First-principles data

TiCo7 (P-6m2), +1.5% biaxial strain in the (0001) plane; PBEsol+DMFT; largest lasting moment of a d shell in the paramagnet 0.548 μB; largest instantaneous moment of a d shell 1.617 μB; mass enhancement of the quasiparticles 1.777
Ni2CoSi (F-43m, no. 216); PBEsol+DMFT; largest lasting moment of a d shell in the paramagnet 0.350 μB; largest instantaneous moment of a d shell 1.410 μB; mass enhancement of the quasiparticles 1.601
Ni3Si (Pm-3m), +3.6% shear strain between [110] and [001]; PBEsol+DMFT; largest lasting moment of a d shell in the paramagnet 0.075 μB; largest instantaneous moment of a d shell 1.002 μB; mass enhancement of the quasiparticles 1.484
D019 WCo3 (P63/mmc, no. 194), -2.4% biaxial strain parallel to (0001); PBEsol+DMFT; largest lasting moment of a d shell in the paramagnet 0.200 μB; largest instantaneous moment of a d shell 1.439 μB; mass enhancement of the quasiparticles 1.474